Calculated properties

ordered Sn0.25Si0.75C [Amm2, no. 38] (uniaxially strained by +1.6% along [100]) was studied in GFN1-xTB (tight binding), where its min. optical phonon freq. at Γ (imag. as negative) equals 138.9 cm-1. Within GGA-PBEsol, Be2CdN2 [P-3m1, no. 164] (with the lattice vectors of MgBe2N2) is found to have a min. optical phonon freq. at Γ (imag. as negative) of 214.3 cm-1, an ε∞ (isotropic average) of 6.096, a directionally averaged long-wavelength refractive index of 2.469 and a signed birefringence (nε − nω) of 0.221. Ni2Pd [P63/mmc, no. 194] was studied in PET-OMat-S (machine-learned potential), where its min. optical phonon freq. at Γ (imag. as negative) equals -63.12 cm-1. Within PET-MAD-S 1.6 (machine-learned potential), RbNbO3 [P4mm] (on the lattice of KNbO3) is found to have a min. optical phonon freq. at Γ (imag. as negative) of -109.0 cm-1. Within GGA-PBEsol, Mg2O3Zn [I4/mmm, no. 139] is found to have a min. optical phonon freq. at Γ (imag. as negative) of 159.9 cm-1. Mo2N3W [C2/m, no. 12] was studied in PET-MAD-S 1.6 (machine-learned potential), where its min. optical phonon freq. at Γ (imag. as negative) equals 96.86 cm-1. ordered MgGe0.5Si0.5O3 [R3, no. 146] was studied in SevenNet-l3i5 (machine-learned potential), where its min. optical phonon freq. at Γ (imag. as negative) equals 235.9 cm-1. Within GGA-PBEsol, cubic rhenium trioxide is found to have a min. optical phonon freq. at Γ (imag. as negative) of 362.7 cm-1. Within PBE+D3(BJ), CaCl4Mg [C2/m, no. 12] (uniaxially strained by +1% along [010]) is found to have a min. optical phonon freq. at Γ (imag. as negative) of 80.60 cm-1. rock-salt sodium fluoride ((111)-plane biaxial strain: +2%) was studied in GGA-PBE, where its min. optical phonon freq. at Γ (imag. as negative) equals 211.1 cm-1, its ε∞ (isotropic average) equals 1.847, its directionally averaged long-wavelength refractive index equals 1.359 and its signed birefringence (nε − nω) equals -0.004. When unstrained NaF (Fm-3m) is measured, the electronic permittivity is 1.74 and the refractive index is 1.3 (transparent region). A two-dimensional crystal of C (carbon) (-1.2% in-plane biaxial strain) was studied in GGA-PBE, where its min. optical phonon freq. at Γ (imag. as negative) equals 873.1 cm-1. Within LDA, B2 cesium bromide ((110)-plane biaxial strain: +2.4%) is found to have a min. optical phonon freq. at Γ (imag. as negative) of 66.27 cm-1. ordered PtPdGe0.5Si0.5 [Pmmm, no. 47] was studied in SevenNet-l3i5 (machine-learned potential), where its min. optical phonon freq. at Γ (imag. as negative) equals 68.92 cm-1. ordered InP0.25As0.75 [P-43m, no. 215] (uniaxially strained by -0.8% along [111]) was studied in GFN1-xTB (tight binding), where its min. optical phonon freq. at Γ (imag. as negative) equals 15.99 cm-1. ordered Cd0.5Zn0.5S0.5Se0.5 [P3m1, no. 156] was studied in GGA-PBE, where its min. optical phonon freq. at Γ (imag. as negative) equals 45.49 cm-1. Mg2O6SnZr [I4/m, no. 87] was studied in MACE-MPA-0+D3(BJ) (machine-learned potential), where its min. optical phonon freq. at Γ (imag. as negative) equals -283.6 cm-1.